amorphous InGaZnO_x (In/Ga/Zn molar ratio 1/3/6), O atom (bonded to 4 Zn; 3.56 Å from the defect) at an O vacancy holding two H (charge +2; as one H on metal and a hydroxyl; the missing O was bonded to 1 Ga and 3 Zn; nearest metals Ga at 1.7 Å, Zn at 2.0 Å, Zn at 2.1 Å, Zn at 2.4 Å and Ga at 3.3 Å)
functional: r²SCAN
remark: not checked against measurements; a learned potential made the glass; includes a lasting rearrangement of the glass; without the cell's charged background, about 0.2 eV higher per unit of positive charge; with the core hole its sign may differ
initial-state O 1s binding-energy shift (relative to its element's mean in the defect-free film): -0.12 eV
initial-state O 1s binding-energy shift (relative to the same atom without the defect): 0.18 eV

amorphous InGaZnO_x (In/Ga/Zn molar ratio 4/1/1), O atom (bonded to 4 In; 2.84 Å from the defect) at interstitial H (charge -1; as H on metal; nearest metals In at 1.9 Å, In at 2.1 Å, In at 2.9 Å, In at 3.0 Å and Zn at 3.4 Å)
functional: r²SCAN
remark: not checked against measurements; a learned potential made the glass; usually not the lowest form at this charge; without the cell's charged background, about 0.2 eV higher per unit of positive charge; with the core hole its sign may differ
initial-state O 1s binding-energy shift (relative to its element's mean in the defect-free film): -0.03 eV
initial-state O 1s binding-energy shift (relative to the same atom without the defect): -0.11 eV

amorphous InGaZnO_x (In/Ga/Zn molar ratio 1/1/4), O atom (bonded to 1 In and 3 Zn; 3.97 Å from the defect) at an O vacancy holding one H (charge -1; as H on metal; the missing O was bonded to 2 Ga and 1 Zn; nearest metals Ga at 1.8 Å, Zn at 1.9 Å, Ga at 2.7 Å, Ga at 3.1 Å and Ga at 3.4 Å)
functional: r²SCAN
remark: not checked against measurements; a learned potential made the glass; it may ionize in a larger cell; metals trap two of the electrons, and in HSE06 such forms are almost never as stable as charge +1; without the cell's charged background, about 0.2 eV higher per unit of positive charge; with the core hole its sign may differ
initial-state O 1s binding-energy shift (relative to its element's mean in the defect-free film): -0.12 eV
initial-state O 1s binding-energy shift (relative to the same atom without the defect): 0.00 eV

low-density amorphous InGaZnO$_{4}$ (5.53 g/cm³), O atom (bonded to 1 In and 2 Ga; 3.08 Å from the defect) at interstitial H (charge +1; as a hydroxyl; nearest metals Zn at 2.5 Å, Ga at 2.5 Å, Zn at 2.5 Å, Ga at 2.7 Å and Zn at 3.0 Å)
functional: r²SCAN
remark: not checked against measurements; a learned potential made the glass; without the cell's charged background, about 0.2 eV higher per unit of positive charge; with the core hole its sign may differ
initial-state O 1s binding-energy shift (relative to its element's mean in the defect-free film): 0.13 eV
initial-state O 1s binding-energy shift (relative to the same atom without the defect): 0.07 eV

amorphous InGaZnO_x (In/Ga/Zn molar ratio 3/1/2), O atom (bonded to 1 In and 2 Ga; 2.94 Å from the defect) at an O vacancy holding two H (charge +2; as one H on metal and a hydroxyl; the missing O was bonded to 1 In, 1 Ga and 2 Zn; nearest metals Zn at 1.7 Å, Ga at 2.0 Å, Zn at 2.1 Å, In at 3.0 Å and Ga at 3.4 Å)
functional: r²SCAN
remark: not checked against measurements; a learned potential made the glass; includes a lasting rearrangement of the glass; without the cell's charged background, about 0.2 eV higher per unit of positive charge; with the core hole its sign may differ
initial-state O 1s binding-energy shift (relative to its element's mean in the defect-free film): 0.32 eV
initial-state O 1s binding-energy shift (relative to the same atom without the defect): -0.04 eV

amorphous In-Ga-Zn oxide (In:Ga:Zn = 2:1:1), O atom (bonded to 3 In and 1 Zn; 3.52 Å from the defect) at interstitial H (charge +1; as a hydroxyl; nearest metals Ga at 2.5 Å, In at 2.6 Å, In at 2.6 Å, Zn at 2.8 Å and In at 2.9 Å)
functional: r²SCAN
remark: not checked against measurements; a learned potential made the glass; without the cell's charged background, about 0.2 eV higher per unit of positive charge; with the core hole its sign may differ
initial-state O 1s binding-energy shift (relative to its element's mean in the defect-free film): 0.05 eV
initial-state O 1s binding-energy shift (relative to the same atom without the defect): 0.02 eV

amorphous InGaZnO_x (In/Ga/Zn molar ratio 1/4/1), O atom (bonded to 1 In and 2 Ga; 2.76 Å from the defect) at an O vacancy holding two H (charge +2; as one H on metal and a hydroxyl; the missing O was bonded to 1 In and 2 Ga; nearest metals Ga at 1.6 Å, Ga at 2.0 Å, In at 2.6 Å, Ga at 3.2 Å and Ga at 3.3 Å)
functional: r²SCAN
remark: not checked against measurements; a learned potential made the glass; without the cell's charged background, about 0.2 eV higher per unit of positive charge; with the core hole its sign may differ
initial-state O 1s binding-energy shift (relative to its element's mean in the defect-free film): 0.19 eV
initial-state O 1s binding-energy shift (relative to the same atom without the defect): 0.00 eV

amorphous InGaZnO_x (In/Ga/Zn molar ratio 2/1/2), O atom (bonded to 2 In and 2 Ga; 3.59 Å from the defect) at interstitial H (charge -1; as H on metal; nearest metals Ga at 1.7 Å, Ga at 1.8 Å, In at 2.7 Å, Zn at 3.0 Å and Ga at 3.3 Å)
functional: r²SCAN
remark: not checked against measurements; a learned potential made the glass; usually not the lowest form at this charge; without the cell's charged background, about 0.2 eV higher per unit of positive charge; with the core hole its sign may differ
initial-state O 1s binding-energy shift (relative to its element's mean in the defect-free film): 0.25 eV
initial-state O 1s binding-energy shift (relative to the same atom without the defect): 0.14 eV

amorphous In-Ga-Zn oxide (In:Ga:Zn = 5:1:3), O atom (neighbours Zn at 1.92 Å (which has 4 O), Ga at 1.94 Å (5 O), In at 2.19 Å (5 O), In at 2.35 Å (6 O); 3.21 Å from the defect) at an O vacancy (charge +2; the missing O was bonded to 1 Ga and 2 Zn; nearest metals Zn at 2.4 Å, Ga at 2.5 Å, Zn at 2.7 Å, Zn at 3.0 Å and Zn at 3.4 Å)
functional: r²SCAN
remark: not checked against measurements; a learned potential made the glass; includes a lasting rearrangement of the glass; without the cell's charged background, about 0.2 eV higher per unit of positive charge; with the core hole its sign may differ
initial-state O 1s binding-energy shift (relative to its element's mean in the defect-free film): 0.25 eV
initial-state O 1s binding-energy shift (relative to the same atom without the defect): -0.54 eV

amorphous InGaZnO_x (In/Ga/Zn molar ratio 3/2/1), O atom (bonded to 2 Ga and 1 Zn; 2.49 Å from the defect) at an O vacancy holding two H (charge 0; as two H on metals; the missing O was bonded to 2 In, 1 Ga and 1 Zn; nearest metals Zn at 1.9 Å, Ga at 2.1 Å, In at 2.5 Å, In at 3.1 Å and In at 3.6 Å)
functional: r²SCAN
remark: not checked against measurements; a learned potential made the glass; with the core hole its sign may differ
initial-state O 1s binding-energy shift (relative to its element's mean in the defect-free film): -0.04 eV
initial-state O 1s binding-energy shift (relative to the same atom without the defect): -0.19 eV

amorphous indium gallium oxide with an atomic In:Ga ratio of 1:5, O atom (bonded to 3 In; 2.66 Å from the defect) at interstitial H (charge -1; as H on metal; nearest metals Ga at 1.5 Å, Ga at 2.8 Å, Ga at 3.1 Å, Ga at 3.3 Å and In at 3.4 Å)
functional: r²SCAN
remark: not checked against measurements; a learned potential made the glass; usually not the lowest form at this charge; without the cell's charged background, about 0.2 eV higher per unit of positive charge; with the core hole its sign may differ
initial-state O 1s binding-energy shift (relative to its element's mean in the defect-free film): -0.09 eV
initial-state O 1s binding-energy shift (relative to the same atom without the defect): -0.12 eV

amorphous InGaZnO_x (In/Ga/Zn molar ratio 4/2/3), O atom (bonded to 2 In, 1 Ga and 1 Zn; 3.19 Å from the defect) at an O vacancy (charge +2; the missing O was bonded to 2 In, 1 Ga and 1 Zn; nearest metals Zn at 1.8 Å, Ga at 2.5 Å, In at 2.6 Å, In at 2.7 Å and Zn at 3.5 Å)
functional: r²SCAN
remark: not checked against measurements; a learned potential made the glass; the structure isn't a minimum in HSE06; without the cell's charged background, about 0.2 eV higher per unit of positive charge; with the core hole its sign may differ
initial-state O 1s binding-energy shift (relative to its element's mean in the defect-free film): 0.14 eV
initial-state O 1s binding-energy shift (relative to the same atom without the defect): -0.11 eV